Task: estimate the r²SCAN result for HfTaTc$_{2}$ (space group Fm$\bar{3}$m).
Answer: NN Hf–Tc separation 2.78 Å and NN Ta–Tc separation 2.78 Å